{"formula": "CoFeNi₂", "sg": "I4/mmm", "xc": "DFT-r2SCAN", "volume per atom [Å³ per atom]": 11}
{"formula": "Ge₂Pd₆Sc", "sg": "P6̄2m", "xc": "r2SCAN+rVV10", "volume per atom [Å³ per atom]": 15}
{"formula": "In3P2Sb", "sg": "I4/mmm", "xc": "r2SCAN+SOC", "volume per atom [Å³ per atom]": 23}
{"formula": "PbTe₆Zn₅", "sg": "P3m1", "xc": "DFT-r2SCAN", "volume per atom [Å³ per atom]": 31}